Compound & System & Theory & Remark & Position of the +1/0 defect level above the bixbyite In₂O₃ valence band maximum [eV] \\
\hline
O interstitial near the amorphous Al₂O₃/bixbyite In₂O₃(001) interface & 1.9 Å into the amorphous Al2O3 from interface 2, bonded to 2 Al + 1 In at charge +2, bonded to 4 Al at charge -2 & TASK & one site in one model; one charge is only metastable; the glass itself may hold the carrier; the defect moves or rebonds away from this site; its depth differs with its charge; the same calculation in HSE06 missed its lab check & 0.10 \\